compound; space group; system; method; remark; result
TaNi2Te2; Pnma; sheet, 2 layers; HSE06+D3(BJ); -; near-Fermi-level density of states (DOS, window half-width ≈ 0.2 eV) 0.338 states/eV per atom
Np4AsP3; Im-3m; -; LDA (VWN); doubtful: it includes the strain energy of another functional's geometry; E_mix (ref. NpAs and NpP, both Pm-3m) 12.74 meV/atom
tetragonal InPd2Ti2; No. 127; -; DFT-r2SCAN; -; near-Fermi-level density of states (DOS, window half-width ≈ 0.2 eV) 0.712 states/eV per atom
orthorhombic W3V13; No. 38; Ti(W) (next to 12 V and 2 W), 1 in 6; DFT-PBEsol; -; substitution energy E_sub 0.41 eV
cubic Pd7La; No. 225; Ce(La), 1 in 4; HISS; -; near-Fermi-level density of states (DOS, window half-width ≈ 0.4 eV) 0.506 states/eV per atom
monoclinic AgLi2AsSeS3; No. 8; -; DFT-PBEsol; -; "longitudinal acoustic velocity (polycrystalline average) 3.910 km s⁻¹; polycrystalline transverse sound velocity 1.844 km s⁻¹; θD^el 223.9 K"
tetragonal NaK2SbO4; No. 82; (100)-oriented surface, 9.2 Å film; DFT-HSE06; doubtful: it includes the strain energy of another functional's geometry; specific surface energy 0.34 J m-2
2H-WTe2; P63/mmc; Ce substituting for W, 1 in 8; DFT (LDA); -; calculated energy of the lowest unoccupied state relative to the highest occupied state 0.027 eV